formula; space group; system; method; remark; result
β-Si3N4(0001) (NH2: 6.0/nm², NH: 6.0/nm²); -; reaction N-H* + As(NMe2)3 → N-As(NMe2)2* + HNMe2 (first ligand exchange), slab area 1.50 nm² per cell; HSE06-D3(BJ)//r²SCAN+rVV10; r2SCAN+rVV10 missed its lab check on barriers; "activation energy E_a measured from the adsorbed state 1.39 eV; transition state energy E_TS referenced to the non-interacting reactants 0.67 eV; transition-state energy relative to the adsorbed products 0.10 eV"
O-covered Ag(100) at a coverage of 24.1 O atoms/nm², starting from the clean surface; -; 1.33 nm^2 surface supercell; r²SCAN+rVV10; "a rebuilt layer, which a real surface needn't reach; the slab may be too thin"; "average Bader atomic charge before the modification, for lifted surface Ag bonded to 2 of the added O 0.00 e; average Bader charge after modification on lifted surface Ag bonded to 2 added O 0.51 e; avg. d(Ag–Ag) of intact backbonds before modification (lifted surface Ag bound to 2 added O) 2.879 angstrom; mean interatomic distance r(Ag–Ag) in the intact back bonds once the surface is modified, for a lifted surface Ag with 2 added O attached 3.088 angstrom"
2H-aluminum nitride; -; Zr–Hf defect pair (Zr_Al–Hf_Al), charge +1, spin 1/2, about C1 symmetry, nucleus: Al with 4 N at 1.86 to 1.90 Å, 5.4 Å from the atom with the most spin; HSE06; the isotropic part lacks core polarization; "isotropic component of the aluminum-27 hyperfine interaction 15.9 MHz; ²⁷Al dipolar hyperfine coupling b (A_∥ = a_iso + 2b) 0.84 MHz"
clean TiN(100); -; reaction SiCl4 → SiCl3* + Cl* (dissociative adsorption), periodic surface cell, 1.16 nm²; RPBE//r²SCAN+rVV10; r2SCAN+rVV10 missed its lab check on barriers; "E_a from the adsorbed state 0.14 eV; relative energy of the transition state (zero = separated reactants) -0.10 eV; activation energy of the reverse reaction 0.47 eV"
m-zirconium dioxide; -; H–Nb defect pair (H_i–Nb_Zr), charge +1, C1 symmetry, local vibrational mode: the highest of 2, mainly a stretch of O-H; r2SCAN; -; "fraction of the mode's kinetic energy localized on the defect's H atom 0.94; fractional contribution to the kinetic energy of the mode from one oxygen atom located 0.98 Å from the defect hydrogen 0.06"
bare C54-TiSi2(001); -; "W atom (in Cl3W; bonded to 3 Cl, and to 2 Si and 2 Ti of the surface) of reacted WCl6 (split into Cl3W (on Si and Ti) and 3 × Cl (on Ti)), coverage 0.64 per nm²"; PBEsol ΔSCF on r²SCAN+rVV10 geometries; "not checked against measurements; the thin slab distorts; the surface is metastable, as it has a lower form; other products may be lower; less sure for a transition metal in a compound"; XPS chemical shift of W 4f7/2 vs. W bonded to 6 Cl in WCl6(g) (adsorbate-free surface work function added) -7.39 eV
4H-SiC; P63mc; Mg on Si's site next to Sc on Si's site, 4H polytype, charge +1, spin 2, on the hexagonal site of Si and the quasi-cubic site of Si, about Cs symmetry, nucleus: Sc with 5 C at 2.09 to 2.87 Å, part of the defect, 2.16 Å from the atom with the most spin; PBEsol on HSE06 geometries; "the ground state is unsure; not a gapped ground state in this method"; Voronoi atomic spin population ρ 0.136 electrons
fluorite calcium fluoride; -; Cl_i diffusion, path: the lowest for long-range travel, charge +1; PBEsol; not checked against measurements; "diffusion barrier 1.06 eV; pressure derivative of the migration barrier, dE_m/dP -4.2 Å3; dE_m/dε for in-plane biaxial strain, (001) plane (ε > 0 in tension, min. over orientations) 23 meV/%; rate of change of the diffusion barrier with equibiaxial tensile strain in the (001) plane, highest value over orientations 37 meV/%; lowest (signed) strain coefficient of the migration energy among orientations, under uniaxial tension along [110] -18 meV/%; maximum strain derivative of the migration barrier over orientations, uniaxial stress along [110] (tensile strain positive) 37 meV/%"
Ti at the coincidence interface of Mo(110) with Ti(0001); -; A = 1.05 nm² per solute, coincidence lattice of 15:14 surface meshes, azimuthal rotation 0.4°, Ti strained by 1.4% and -0.6%; RPBE; "the same calculation in r2SCAN missed its lab check; an idealized interface, with no sites tried inside the Ti; the partner has distorted; a lower, rearranged form isn't counted; the host has moments that may be an artifact"; free-surface minus interface segregation energy per solute atom (Rice-Wang, negative = embrittling), with the solute on the Ti fracture surface 1.36 eV
alpha-quartz silica; No. 154; substitutional Tc impurity at the Si site, charge +1, spin 1, about C2 symmetry, nucleus: O with 1 Si at 1.66 Å and 1 Tc at 1.80 Å, 1.8 Å from the atom with the most spin, mean of 2 alike; r²SCAN on HSE06 geometries; -; "C_Q(¹⁷O) -4.86 MHz; Voronoi atomic spin population ρ 0.137 electrons"
reaction CH3CH* → CH3* + CH* on Al-terminated D0₂₃-ZrAl3(110); -; -; harmonic transition-state theory on r²SCAN+rVV10//rev-vdW-DF2; the same calculation in rev-vdW-DF2 missed its lab check on barriers; "decadic logarithm of the forward rate coefficient in s⁻¹ at 200 °C -5.9; decadic logarithm of the forward rate coefficient in s⁻¹ at 300 °C -2.5; decadic logarithm of the forward rate coefficient in s⁻¹ at 400 °C -0.2; log10 of the reverse rate constant in s⁻¹ at 300 °C, per site at unit coverages -3.8"
amorphous Ga-Zn oxide (Ga:Zn = 1:1); -; O atom (bonded to 3 Zn at 1.90 to 1.93 Å), defect-free, quenched sample 6; r2SCAN; "such values missed their lab check; a learned potential made the glass"; "¹⁷O NMR quadrupolar coupling parameter C_Q 3.34 MHz; electric-field-gradient (EFG) asymmetry η 0.67"
monoclinic hafnia; -; Si–Al defect pair (Si_Hf–Al_Hf), charge 0, spin 1/2, about C1 symmetry, nucleus: O with 1 Si at 1.66 Å and 2 Hf at 2.19 to 2.71 Å, 2.13 Å from the atom with the most spin; HSE06; a lower, rearranged state exists; "¹⁷O isotropic hyperfine coupling constant -69.6 MHz; ¹⁷O dipolar hyperfine coupling T (A∥ = a_iso + 2T) -60.3 MHz; C_Q(¹⁷O) 5.75 MHz; EFG asymmetry (V_xx − V_yy)/V_zz 0.33; Voronoi atomic spin population ρ 0.359 electrons; s-projected spin magnetization within the atom's PAW sphere 0.011 electrons"
gallium nitride; No. 216; [110] tensile deformation with full transverse and shear relaxation; r2SCAN; -; "deformation energy ΔE at 15% strain in tension 172.8 meV/atom; deformation energy ΔE at 17.5% strain in tension 222.1 meV/atom; deformation energy ΔE at 20% strain in tension 273.3 meV/atom; deformation energy ΔE at 22.5% strain in tension 325.8 meV/atom; deformation energy ΔE at 25% strain in tension 378.4 meV/atom; deformation energy ΔE at 27.5% strain in tension 430.4 meV/atom"
organosilicate glass (SiCOH) with CH2 as a quarter of its bridges (modelled as Si32C16O48H32); -; reaction Si-C + CH3OH → Si-OCH3 + H-C of one molecule with one Si-C bond, at one 1.85 Å bond picked as typical, with the attacked Si bonded to 2 O and 2 C, and the leaving C to 2 H and 2 Si at angles of 109°, 109° and 110° to the bond; PBE0-D3(BJ) on r²SCAN+rVV10 geometries; "barely checked against measurements; the glass is a bond-switching model; probably about 0.2 eV too low, to judge by coupled cluster on molecules"; "transition state energy E_TS (referenced to the free gas and pristine glass) 1.96 eV; activation energy relative to the molecule's lowest-energy state next to the bond 2.07 eV"
elementary step SiH2I2* → SiHI2* + H* on the Si termination of tetragonal MoSi2(112) at 8.1 nm⁻² Cl precoverage; -; cell cross-section 1.24 nm^2; optB88-vdW//rev-vdW-DF2; "the same calculation in rev-vdW-DF2 missed its lab check on clean surfaces' barriers; the layer has a lower arrangement that the search missed; the surface itself rearranges; the layer rearranges into a higher form than its reference, and a lower one may exist; may include a further rebuilding of the surface"; transition-state energy relative to the gas-phase reactant 1.76 eV